Computed values

- m-hafnium oxide, Si–Zr defect pair (Si_Hf–Zr_Hf), charge -1, spin 1/2, about C1 symmetry, nucleus: Hf with 7 O at 2.03 to 2.24 Å, 3.46 Å from the atom with the most spin: DD-PBE0 on HSE06 geometries ∫(ρ↑ − ρ↓) dV over the atom's Voronoi cell 0.009 electrons
- 4H-silicon carbide, Al–O defect pair (Al_Si–O_C), 4H polytype, charge 0, spin 1/2, on the hexagonal site of C and the quasi-cubic site of Si, about C1 symmetry, nucleus: Si with 3 C at 1.85 to 1.86 Å, with the most spin: HSE06 ∫(ρ↑ − ρ↓) dV over the atom's Voronoi cell 0.451 electrons, l = 0 projected spin population in the atom's PAW sphere 0.042 electrons, spin-up minus spin-down p occupation in the atom's PAW sphere 0.194 electrons, N_d↑ − N_d↓ in the atom's PAW sphere -0.001 electrons